We ran r2SCAN+rVV10 on the etch step (*O)SiF3 + HF(g) + H2O(g) → *OH + H2O(g) + SiF4(g) (HF breaking the last Si-O back bond, with H2O as the proton's relay; once the site has reacted with 1 HF) on α-quartz SiO2(0001) with 9.7 geminal silanols per nm² (1.44 nm² cell) and found that its length of the new O-H bond in the product is 0.98 Å.